Sn2S3Se in P3m1, P substituting for Se (site 2 of 2), 16.7% P; r2SCANh; calculated gap between filled and empty levels: 0.000 eV
In3GaO6 in R3, neutral In-on-Ga antisite, 40-atom cell, from the pure elements; PBEsol+D3 (remark: doubtful: it includes the strain energy of another functional's geometry); defect formation energy: 0.94 eV
Ti2CN in Pmmn, (100) surface, 7.5 Å film; PBEsol; surface energy: 3.49 J/m2
TaP4 in P4/mmm, (101) surface, 10.8 Å film; PBEsol; calculated band gap: 0.00 eV
(001) face-centered cubic elemental rhodium surface, 5.7 Å thick film; PW91 (remark: doubtful: it includes the strain energy of another functional's geometry); surface energy: 2.26 J/m2
(11-20) B<sub>2</sub>NP surface in P3m1, 4.3 Å thick film; HSE06@PBE; calculated smallest direct gap: 1.629 eV
ordered Ga<sub>0.5</sub>Al<sub>0.5</sub>P in P3m1, In replacing Ga, substituted fraction x = 1/9; PBE; lattice constant a: 3.903 Å; lattice constant c: 6.410 Å; mean distance from the doped site to its 4 nearest neighbours: 2.533 Å; change in volume per atom: 1.319 %
(111) cuprite red copper oxide surface, 4.9 Å thick film; PBEsol; calculated smallest direct gap: 0.839 eV; vs observed: bulk Cu2O (cuprite, Pn-3m): band gap 2.0 eV
Ga<sub>4</sub>Al<sub>2</sub>P<sub>3</sub>As<sub>3</sub> in P1, neutral Ga-on-Al antisite defect (next to 1 As and 3 P), supercell of 36 atoms; r2SCAN+rVV10; calculated widest gap near the Fermi level: 1.675 eV; calculated gap between filled and empty levels: 1.675 eV
VMoS<sub>4</sub> in P-6m2, Sb replacing vanadium, substituted fraction x = 1/4; SevenNet-0 (machine-learned potential) (remark: doubtful: it includes the strain energy of another functional's geometry); substitution energy: 2.94 eV
CrMoW<sub>2</sub>N<sub>4</sub> in P3m1; PBE (remark: doubtful); lattice constant a: 2.843 Å; lattice constant c: 11.18 Å
zinc metavanadate (ZnV<sub>2</sub>O<sub>6</sub>) in C2, neutral Zn vacancy, supercell of 36 atoms; AM05; net spin moment of the cell: 2 μB; largest spin moment on one atom: 0.250 μB